Calculated properties

[HSE06+D3(BJ)] PtS6SnZr (P3m1, trigonal), +2.25% shear strain between [1-100] and [0001]: calculated band gap E_g = 1.01 eV